According to GGA-PBEsol, the point defect B_C (site 1 of 3) in Nb2CN (Pm, No. 6) (site fraction 1/6) has a ΔE_sub of 0.12 eV.
At the MACE-MPA-0 (machine-learned potential) level, the point defect Se_As in InGa2P2As (Imm2, No. 44) (site fraction 1/5) shows a ΔE_sub of -0.29 eV.
According to WC, N substituting for B in Ni2B (I4/mcm) (1 in 8) (remark: doubtful: it includes the strain energy of another functional's geometry) has a ΔE_sub of 2.50 eV.
According to PET-OMAD-S (machine-learned potential), the point defect Br_S in copper sulfide (CuS2) (Pa-3, No. 205) (site fraction 1/16) has a ΔE_sub of 0.80 eV.
According to GGA-PBE, S substituting for N in Hf2Mo2CN (Cmmm) (1 in 4) (remark: doubtful: it includes the strain energy of another functional's geometry) has a ΔE_sub of 2.34 eV.
According to optB86b-vdW, N substituting for C in rock-salt GeC (Fm-3m) (1 in 16) (remark: doubtful: it includes the strain energy of another functional's geometry) has a ΔE_sub of -2.07 eV.
At the revPBE level, the point defect Sn_In in CuPt-ordered In0.5Al0.5P (site fraction 1/7) (remark: doubtful: it includes the strain energy of another functional's geometry) shows a ΔE_sub of 1.21 eV.
At the r2SCAN+D3(BJ) level, P substituting for Se in Sn2S3Se (P3m1) (1 in 4) shows a ΔE_sub of 2.07 eV.